{"formula": "α-cristobalite SiO2(101) surface with 4.9 single silanol groups per nm²", "case": "band of the antisymmetric deformation of CH3 bonded to Si (6 modes per cell) at the reacting site before the step O-SiMe3* + MgCp2 → O-Mg(C5H5)* + Si(C5H5)Me3 (earlier: SiMe3(NMe2) binds at O-H and loses NMe2 as HNMe2), lateral cell size 1.6 nm²", "xc": "rev-vdW-DF2", "remark": "such values missed their lab check in r2SCAN+rVV10", "mean harmonic wavenumber weighted by IR intensity [cm-1]": 1414}